Simulation summary

Crystal & Symmetry & System & Method & Remark & Result \\
\hline
2H-MoSe2 & P63/mmc & Ba on Mo's site & r2SCAN+rVV10 & - & net atomic charge of Ba from Bader analysis, defect charge state +1 1.17 e \\
4H-SiC & - & Os$_{\mathrm{Si}}$, 4H polytype, charge -1, spin 1/2, on the hexagonal site of Si, about Cs symmetry, nucleus: Si with 4 C at 1.85 to 1.90 Å, 3.09 Å from the atom with the most spin, mean of 2 alike & HSE & - & ∫(ρ↑ − ρ↓) dV over the atom's Voronoi cell 0.045 electrons; site-projected net spin of s character (PAW sphere) 0.002 electrons; integrated p spin density inside the atomic PAW sphere 0.002 electrons; integrated d spin density inside the atomic PAW sphere 0.010 electrons \\
I41/amd TiO$_{2}$ (anatase) as a freestanding (101) slab 6 cation layers thick & - & 2×1 cell, bare, doped with 2 Al for Ti and 1 O vacancy per 39 Å² cell, dopants in the second cation layer & r2SCAN+rVV10 & not checked against measurements & dopant-induced mean bond-vector change of cation layer 1 (layers counted from the face near the dopants) 0.09 Å; dopant-induced mean bond-vector change of cation layer 2 (layers counted from the face near the dopants) 0.53 Å; dopant-induced mean bond-vector change of cation layer 3 (layers counted from the face near the dopants) 0.08 Å; dopant-induced mean bond-vector change of cation layer 4 (layers counted from the face near the dopants) 0.03 Å; dopant-induced mean bond-vector change of cation layer 5 (layers counted from the face near the dopants) 0.01 Å; dopant-induced mean bond-vector change of cation layer 6 (layers counted from the face near the dopants) 0.01 Å \\
gaseous SiH(NEt2)2 & - & name: bis(diethylamido)hydridosilicon & binary-encounter-Bethe (BEB) theory on G0W0 levels//ωB97X-D3(BJ) & not checked against measurements & total electron impact ionisation cross-section at 8 eV 0.198 Å²; total electron impact ionisation cross-section at 10 eV 0.964 Å²; total electron impact ionisation cross-section at 12 eV 1.96 Å²; total electron impact ionisation cross-section at 15 eV 5.18 Å²; total electron impact ionisation cross-section at 20 eV 12.5 Å²; total electron impact ionisation cross-section at 30 eV 23.1 Å² \\